{"formula": "tetragonal strontium titanium trioxide", "sg": "#140", "case": "palladium dopant on a titanium site, charge -2, spin 1, about Ci symmetry, nucleus: Pd with 6 O at 2.12 Å, part of the defect and with the most spin", "xc": "HSE06", "remark": "transition-metal guests' couplings missed their lab check; some of the distortion may be the host's own; the orbital term is left out, and may be large", "Pd-105 anisotropic hf coupling b (A_parallel = a_iso + 2b) [MHz]": -0.82}